DFT results

| crystal | space group | theory | result |
|---|---|---|---|
| D022 Pd3In | - | r2SCAN | reflectivity at 450 nm 57 %; reflectivity at 550 nm 62 %; reflectivity at 633 nm 63 %; reflectivity at 650 nm 63 % |
| Fe4Pd2Pt3 | C2/m | r2SCAN | magnitude of ms(Fe) with SOC 3.29 μB; magnitude of ms(Pd) with SOC 0.30 μB; magnitude of ms(Pt) with SOC 0.41 μB; total spin moment (SOC included) 14.51 μB per formula unit |